Crystal & Space group & Theory & Result & measured \\
\hline
Li5GaGe2O8 & P21 & r2SCAN shifted to the HSE06 gap & threshold energy for direct absorption of 1 per micrometer 5.19 eV; calculated E$_{onset}$ − E$_g$ 0.15 eV; threshold energy for direct absorption of 10 per micrometer 6.11 eV; α$_{dir}$(589 nm) 0.00 per μm; ideal PCE at 0.5 μm absorber thickness (direct transitions only) 0.0 % & - \\
YFeGe$_2$O$_7$ & C2/m, #12 & r2SCAN+U & hole effective mass along [010] 6.4 m0; a-axis hole mass m$_h$,a 14 m0; hole effective mass perpendicular to the ab plane 36 m0 & - \\
Pt$_7$InAs$_2$ & I4/mmm, #139 & r2SCAN & absolute value of the nuclear quadrupole coupling constant of arsenic 2.33 MHz; highest zero-field quadrupole resonance frequency of the As nuclei 1.16 MHz & - \\
high-pressure hexagonal dilithium carbonate & - & r2SCAN & hull distance 47 meV atom⁻¹; E$_{coh}$ 5.19 eV per atom; ρ$_{calc}$ 2.54 g/cm³ & Li2CO3 (monoclinic, C2/c): density 2.111 g/cm³ \\
Y$_3$MgN & R$\bar{3}$c, #167 & r2SCAN & Y 4d contribution to N(E$_F$) in states per eV per Y atom 0.68; N 2p contribution to N(E$_F$) in states per eV per N atom 0.017 & - \\
Ra$_3$Nb$_2$S$_7$ & I4/mmm, #139 & r2SCAN+rVV10 & volume per atom 25.5 Å³ per atom & - \\
LuUCu4Si4 & P4/mmm & r2SCAN & calculated E$_g$^SOC 0.00 eV & - \\
Rb$_2$TlS$_2$ & Cmc2$_1$, #36 & r2SCAN+rVV10 & volume per atom 32.8 Å³ per atom & - \\